First-principles data

Al1 Lu1 Mn1 (space group P4/nmm)
functional: r2SCAN meta-GGA
net moment: 0.00 μB per atom

Al2 F7 Rb1 (space group P4/mmm)
functional: HSE06 hybrid DFT
calculated least direct gap: 8.07 eV